Computed values

formula	case	functional	remark	gaseous product desorption energy [eV]
low-cristobalite SiO2(101) carrying 4.9 single (Q³) SiOH groups per 100 Å²	reaction O-H* + ZrCp(NMe2)3 → O-Zr(NMe2)3* + CpH (first ligand exchange), 1.63 nm² cell	r²SCAN+rVV10	not checked against measurements; includes a rearrangement after desorption; other bonds change too	-0.51